DFT results

diamond-cubic Ge, S-O pair (S$_{Ge}$–O$_{i}$), at the measured lattice, charge +1, spin 1/2, about C1 symmetry, nucleus: Ge with 4 Ge at 2.44 to 2.45 Å, 3.92 Å from the atom with the most spin | DD-PBE0 on HSE06 geometries (remark: the isotropic part lacks core polarization) | isotropic hyperfine coupling A$_{iso}$ of the ⁷³Ge nucleus: -23.3 MHz | ⁷³Ge dipolar hyperfine constant T (A∥ = a$_{iso}$ + 2T): -1.27 MHz
rutile GeO$_{2}$, Os on the Ge site (Os$_{Ge}$), charge +1, spin 3/2, about D2h symmetry, nucleus: Ge with 6 O at 1.87 to 1.95 Å, 3.48 Å from the atom with the most spin, mean of 4 alike | r2SCAN on HSE06 geometries (remark: the ground state is unsure; the isotropic part lacks core polarization) | isotropic hyperfine coupling A$_{iso}$ of the ⁷³Ge nucleus: -1.39 MHz | ⁷³Ge dipolar hyperfine constant T (A∥ = a$_{iso}$ + 2T): -0.14 MHz